At the PBEsol+D3 level, RbAu4Tl6 in P-6m2 shows a calculated energy band gap of 0.00 eV.